{"compound": "LaZrTe3", "space_group": "No. 12", "system": "(001) facet, 9.4 Å slab", "method": "DFT (PBEsol)", "E_vac − EF [eV]": 4.60}
{"compound": "CoNiGe2", "space_group": "No. 31", "system": "(010) facet, 5.3 Å slab", "method": "DFT (PBEsol)", "E_vac − EF [eV]": 4.73}
{"compound": "CaAu2In2", "space_group": "No. 139", "system": "(100) facet, 4.3 Å slab", "method": "hybrid DFT (HSE06)", "E_vac − EF [eV]": 4.04}
{"compound": "Y2PdSe", "space_group": "No. 166", "system": "(11-20) facet, 3.9 Å slab", "method": "DFT (r2SCAN)", "E_vac − EF [eV]": 3.43}
{"compound": "Cu2VS4", "system": "Cl(S) in a sheet, 1-in-16 replacement", "method": "DFT (PBEsol)", "E_vac − EF [eV]": 5.89}
{"compound": "Mg6In2N", "space_group": "No. 225", "system": "(111) facet, 15.3 Å slab", "method": "DFT (LDA)", "E_vac − EF [eV]": 4.16}
{"compound": "RhPt3", "space_group": "No. 166", "system": "(11-20) facet, 12.4 Å slab", "method": "hybrid DFT (HSE06)", "E_vac − EF [eV]": 5.17}
{"compound": "MoRu6", "space_group": "C2/m", "system": "(100) surface, 8.4 Å film", "method": "optB88-vdW", "E_vac − EF [eV]": 4.71}
{"compound": "Mg2Sc6O", "space_group": "No. 225", "system": "(111) facet, 10.4 Å slab", "method": "DFT (r2SCAN)", "E_vac − EF [eV]": 3.92}
{"compound": "AuCuSn2", "space_group": "No. 148", "system": "(11-20) facet, 7.3 Å slab", "method": "r2SCAN+SOC", "E_vac − EF [eV]": 4.43}
{"compound": "Ba2PtAuAl4", "space_group": "No. 38", "system": "(010) facet, 4.3 Å slab", "method": "DFT (PBEsol)", "E_vac − EF [eV]": 2.05}
{"compound": "Ti4Al5", "space_group": "No. 139", "system": "(110) facet, 12.2 Å slab", "method": "DFT (r2SCAN)", "E_vac − EF [eV]": 4.44}
{"compound": "Co2Ni", "system": "(001) film, about 10 Å thick ({100} on the underlying cubic axes), with Ru for the outermost Co", "method": "hybrid DFT (HSE06)", "remark": "doubtful", "E_vac − EF [eV]": 4.65}
{"compound": "MgLaCuZn", "space_group": "No. 216", "system": "(110) facet, 4.9 Å slab", "method": "DFT (r2SCAN)", "E_vac − EF [eV]": 2.84}
{"compound": "Ti4CoCu3", "space_group": "I4mm", "system": "(100) surface, 10.7 Å film", "method": "hybrid DFT (HSE06)", "E_vac − EF [eV]": 4.22}
{"compound": "Sc4TiIn5", "space_group": "No. 123", "system": "(101) facet, 9.3 Å slab", "method": "DFT (r2SCAN)", "remark": "doubtful", "E_vac − EF [eV]": 3.71}